DFT results

formula	symmetry	functional	result
AgFe2Br8	C2/m	r²SCAN+U+rVV10	atomic volume 30.2 Å^3/atom
Ba2GaAsN	P2_1/m	r²SCAN+rVV10	unscreened Drude plasma frequency ħω_p 2.33 eV; minimum unscreened ħω_p over polarizations 1.15 eV; energy of the lowest plasmon mode 11.10 eV; α_s (opaque sample) 69 %; T_vis of a 10 nm film 55 %; spectral width of the indefinite-permittivity range 0.35 eV
MoFe4Cu	F-43m	r2SCAN	shear modulus μ 104 GPa; Young's modulus 260 GPa; Poisson ratio (ν) 0.25; D_calc 8.66 g/cc; hydrostatic bulk modulus 174 GPa; universal elastic anisotropy index 0.21
Lu5Ga3	P6_3/mcm	r2SCAN	g(E_F) 1.10 per eV per atom